First-principles data

[r2SCAN] NbTaC2 [R-3m, rhombohedral], at a pressure of 3 GPa: volume = 11.1 Å³/atom
[r2SCAN] SmHfSi [I4/mmm] (remark: doubtful: it includes the strain energy of another functional's geometry): formation energy = -0.54 eV/atom